Calculated properties

HSE06 run on delafossite GaCuO2 in R-3m, #166, Pd_Cu, doped with 25% palladium finished: calculated E_gap (HOMO-LUMO) = 0.812 eV, net μ_spin per cell = 1 μB, maximum local spin moment = 0.457 μB
HSE06 run on stannite CdCu2GeTe4 finished: calculated E_gap (HOMO-LUMO) = 0.677 eV
r2SCAN+SOC run on ZrPdSi (zirconium palladium silicide) in Pnma, #62, V_Si^{0}, supercell size: 24 atoms finished: calculated E_gap (HOMO-LUMO) = 0.000 eV
r2SCAN+D3(BJ) run on AgHg2InTe4 (silver mercury indium telluride) in I-42m, #121, Bi_Te, 1 in every 16 substituted (remark: doubtful: the moment doesn't fit the electron count, so bands are partly filled on this k-mesh) finished: calculated E_gap (HOMO-LUMO) = 0.000 eV
HISS run on MgAuF5 in P-1 finished: calculated E_gap (HOMO-LUMO) = 5.569 eV
r²SCAN run on YSc4AlN6 (yttrium scandium aluminum nitride) in Pm, #6, Hf_Sc (site 4 of 4), 1 in every 16 substituted finished: calculated E_gap (HOMO-LUMO) = 0.000 eV
DD-RSH-CAM run on K2AuAgO4 (potassium gold silver oxide) in Amm2, #38, V_Au^{0}, supercell size: 32 atoms finished: calculated E_gap (HOMO-LUMO) = 2.050 eV, net μ_spin per cell = 3 μB, maximum local spin moment = 0.917 μB
LDA run on CdAs2 (cadmium arsenide) in I4_122, #98, Ni_Cd, 1 in every 8 substituted finished: calculated E_gap (HOMO-LUMO) = 0.000 eV
LDA run on PdRuGeSi in Pmn2_1, #31, Pb_Si, 1 in every 8 substituted finished: calculated E_gap (HOMO-LUMO) = 0.000 eV
LDA run on In4Al2NP5 in Pm finished: calculated E_gap (HOMO-LUMO) = 0.050 eV
HSE06+D3(BJ) run on SiSe2 in P21/c, Sb substituting for Se (site 2 of 4), 1 in 16 finished: calculated E_gap (HOMO-LUMO) = 1.102 eV, net μ_spin per cell = 1 μB, maximum local spin moment = 0.327 μB
r²SCAN run on cubic TiS2, Ta_Ti, 1 in every 16 substituted finished: calculated E_gap (HOMO-LUMO) = 0.000 eV
PBEsol run on intermetallic NpAl3 in Pm-3m, #221, V_Np^{0}, supercell size: 32 atoms (remark: doubtful: the moment doesn't fit the electron count, so bands are partly filled on this k-mesh) finished: calculated E_gap (HOMO-LUMO) = 0.000 eV
PBEsol run on Hg7CdS4Se4 in Pm, #6, V_Hg^{0} (site 3 of 7), supercell size: 32 atoms finished: calculated E_gap (HOMO-LUMO) = 0.000 eV
CAM-B3LYP run on CrPO4F in C2/c, #15, Cl_O (site 1 of 2), 1 in every 16 substituted finished: calculated E_gap (HOMO-LUMO) = 3.419 eV, net μ_spin per cell = 9 μB, maximum local spin moment = 2.497 μB
HSE06 run on In8P6AsSb in Pm, #6, V_P^{0} (site 6 of 6), supercell size: 32 atoms finished: calculated E_gap (HOMO-LUMO) = 0.000 eV
r2SCAN50 run on Han purple (CuBaSi2O6) in I4/mmm, #139 finished: calculated E_gap (HOMO-LUMO) = 8.487 eV, maximum local spin moment = 0.824 μB
r²SCAN run on Ga2AsSb in Cm, #8, Al_Ga (site 4 of 8), 1 in every 24 substituted finished: calculated E_gap (HOMO-LUMO) = 0.000 eV
LDA run on Al3B5P5As3 in P3m1, #156, Hg_Al (site 2 of 3), 1 in every 9 substituted finished: calculated E_gap (HOMO-LUMO) = 0.000 eV
r2SCAN+D4 run on Hg4SSe2Te in I-42m, #121 finished: calculated E_gap (HOMO-LUMO) = 0.000 eV
LDA run on In4Ga3As3Sb4 in P1, Se substituting for As (next to 4 In), 1 in 6 finished: calculated E_gap (HOMO-LUMO) = 0.000 eV
PBEsol run on Na2UF6 in P321, neutral U-on-Na antisite, 27-atom cell finished: calculated E_gap (HOMO-LUMO) = 0.000 eV
PBEsol run on kesterite Cu2ZnSnSe4 in I-4, Au substituting for Cu (site 1 of 2), 1 in 10 finished: calculated E_gap (HOMO-LUMO) = 0.000 eV
HSE06 run on SnGe6Si in P3m1, #156, As_Ge (site 8 of 12), 1 in every 36 substituted finished: calculated E_gap (HOMO-LUMO) = 0.000 eV
PBEsol run on Hg4STe3 in P-4m2, #115, Zn_Hg (next to 4 Te), 1 in every 16 substituted finished: calculated E_gap (HOMO-LUMO) = 0.000 eV
rev-vdW-DF2 run on Pt2HfS3Se3 in P3m1, #156, V_Se^{0} (site 1 of 3), supercell size: 36 atoms finished: calculated E_gap (HOMO-LUMO) = 0.153 eV
PBEsol run on calcium titanate-type Al2MgO4, Ti_Al, 1 in every 12 substituted finished: calculated E_gap (HOMO-LUMO) = 0.474 eV
LDA run on Si3Ge2Sn in P1, #1, V_Ge^{0} (next to 2 Ge and 2 Si), supercell size: 48 atoms finished: calculated E_gap (HOMO-LUMO) = 0.000 eV
optB88-vdW run on Hf2ZrTiS8 (hafnium zirconium titanium sulfide) in P1, #1, As_S (site 8 of 8), 1 in every 16 substituted finished: calculated E_gap (HOMO-LUMO) = 0.000 eV
HSE06 run on rocksaline MoMgN2, La_Mo, 1 in every 8 substituted (remark: doubtful: the moment doesn't fit the electron count, so bands are partly filled on this k-mesh) finished: calculated E_gap (HOMO-LUMO) = 0.000 eV, net μ_spin per cell = 2.77 μB, maximum local spin moment = 0.631 μB
sX-LDA run on Mo2SnS6 (molybdenum tin sulfide) in P3m1, #156, Fe_Mo (site 1 of 2), 1 in every 8 substituted (remark: doubtful: the moment doesn't fit the electron count, so bands are partly filled on this k-mesh) finished: calculated E_gap (HOMO-LUMO) = 0.000 eV, net μ_spin per cell = 2.501 μB, maximum local spin moment = 4.109 μB
HSE06 run on Nb3Al2C in P4132, Mn substituting for Nb, 1 in 12 (remark: doubtful: the moment doesn't fit the electron count, so bands are partly filled on this k-mesh) finished: calculated E_gap (HOMO-LUMO) = 0.000 eV, net μ_spin per cell = 3 μB, maximum local spin moment = 3.731 μB